{"formula": "InGaZnO4 (amorphous)", "case": "O atom (bonded to 3 In and 1 Ga; 2.58 Å from the defect) at an O vacancy (charge +2; the missing O was bonded to 3 In and 1 Zn; nearest metals In at 2.2 Å, Zn at 2.3 Å, In at 2.4 Å, In at 2.6 Å and Ga at 3.1 Å)", "xc": "LAK on r2SCAN geometries", "remark": "such values missed their lab check; a learned potential made the glass", "quadrupole coupling C_Q of ¹⁷O [MHz]": -0.68}